SrCu2Zn3 (Cmcm) by r2SCAN => average energy of a set of vacancies 1.14 eV
4H-SiC by HSE06 with spin-orbit coupling where it matters, at 300 K => conduction-band DOS effective mass from HSE06 0.76 m0
NaNi3H6 (C2/m) by r2SCAN => incompressibility 57 GPa
Y7Al24WO48 (C2, #5) by r2SCAN (remark: the magnetic order is undecided) => highest magnetic moment on any atom 1.47 μB, magnetization 0.04 T, E(lowest non-FM order) − E(FM) 0.0 meV per magnetic atom
CaO3 (Aea2, #41), O-site P by the study of a defect (r2SCAN, against HSE06's band edges, with one trapped carrier's self-interaction removed) => defect formation energy (DFE) with EF at the center of the band gap, under defect-favoring growth conditions 0.01 eV, E_form (lowest-energy defect site, midgap EF, growth conditions favouring the defect) 0.01 eV
PbIn7Ga24N32 (P-43m) by r2SCANh => atomic volume 12.3 Å3/atom
Ti2InN MAX phase(10-10) surface by r2SCAN => energy of hydrogen adsorption with the regularized-restored SCAN (r²SCAN) functional -0.551 eV
Na3BrCl2(10-11) surface (P-3m1, #164) by r2SCAN => surface energy per unit area 0.28 J/m^2
BaSnTeO6 (P312, #149) by r2SCAN => lowest energy change on exchanging the positions of two dissimilar atoms 1.19 eV
ErNiGe (Pnma, #62) by r2SCAN => mass density 9.68 g/cm³, E_compound − E_competing phases -46 meV/atom, DOS at the Fermi level 0.51 per eV per atom
parkerite-type Rh3Bi2S2 by r2SCAN+rVV10, for its lowest face => surface energy 0.39 J/m^2, electron work function 4.59 eV
Ca8In3 (P-1, #2) by r2SCAN+rVV10 => crystal elongation from the Wulff construction 1.02, flatness of the equilibrium crystal habit 1.06, fraction of the Wulff shape covered by the predominant {hkl} family 18 %, weighted surface energy γ̄ (Wulff shape) 0.71 J/m^2, formation energy of a 5 nm nanoparticle -0.234 eV atom⁻¹, sphericity of the equilibrium crystal shape 0.94
Ca2Pt7ZnP3 (I-4m2, #119) by r2SCAN => mass density 12.31 g/cm³, E_compound − E_competing phases -16 meV/atom, atomization energy per atom 5.20 eV atom⁻¹, DOS at the Fermi level 0.29 per eV per atom
Cu2MgSnTe4(001) surface (I-42m, #121) by r2SCAN => surface energy per unit area 0.28 J/m^2
Y4Pd12P(100) surface (Im-3m, #229) by r2SCAN => surface energy per unit area 1.59 J/m^2
K2P3 (Fmmm) by r2SCAN+rVV10 => formation enthalpy -0.56 eV atom⁻¹